Computed values

With PBEsol, we obtain for trigonal TaTiZrN3 (P3m1) a lattice constant a of 3.094 Å and a length of lattice vector c of 7.599 Å.
With PBE, we obtain for orthorhombic SnHf2GeO8 (Immm) a bulk modulus B_0 of 196 GPa.